Computed values

Within r²SCAN, AlZn2MgBa [I-4m2, tetragonal] is found to have an interband imaginary permittivity ε″ at 3 eV of 11 and an interband imaginary permittivity ε″ at 5 eV of 3.9.

Within r²SCAN, Pt3Co [P-6m2, hexagonal] is found to have an interband imaginary permittivity ε″ at 3 eV of 14 and an interband imaginary permittivity ε″ at 5 eV of 5.6.